{"compound": "Ba3SrPo4", "space_group": "Cmmm", "method": "r²SCAN+rVV10", "density of states effective mass for electrons [m_0]": 0.82, "effective density of states for electrons at room temperature [cm^-3]": 1.9e+19, "ΔE to next CB [eV]": 0.01, "hole effective mass [m_0]": 0.59, "effective hole mass for density of states calculations [m_0]": 1.2, "effective density of states at the valence band edge at room temperature [cm^-3]": 3.4e+19}
{"compound": "tetragonal palladium titanium germanide Pd2TiGe", "space_group": "I4/mmm, tetragonal", "method": "r2SCAN", "dNN(Pd–Ge) [angstrom]": 2.76, "dNN(Pd–Ti) [angstrom]": 2.76}